Calculated properties

first transition state in the aqueous cleavage of the B-O bond of B(OH)2-OSi(OH)3 (a cluster model of borosilicate glass) by HF2⁻, 6 further explicit waters, etchant at 1 mol/L, associative path; at this point: B-F forms
functional: B3LYP-D4/C-PCM
d(B–O) for the bond to the leaving group: 1.397 angstrom
magnitude of the imaginary wavenumber: 242 1/cm
forming B–F bond distance: 1.868 angstrom
angle θ between the incipient bond and the bond to the leaving group (LG): 100 °